Calculated properties

formula  case  functional  remark  stored defect energy after relaxation [eV]
BN  lattice N atom given an initial recoil energy, hexagonal BN structure, bonded to 3 B, 192-atom cell at 0 K, at r2SCAN+rVV10's lattice, kicked along [0 -1 1 0.32], 63° from pointing at a bonded neighbour, on a line that passes 1.2 Å from the B atom 2.6 Å ahead, one trajectory after a recoil of 24.8 eV  PBEsol on r²SCAN geometries  not checked against measurements  10.37